Task: estimate the LAK on r2SCAN geometries result for a Ga atom (bonded to 4 O at 1.82 to 1.88 Å) (the higher in coupling of 2 such) in amorphous InGaZnO4 of low density (5.24 g/cm³) (defect-free, quenched sample 5) (remark: such values missed their lab check; a learned potential made the glass).
Answer: quadrupole coupling C_Q of ⁷¹Ga 13.5 MHz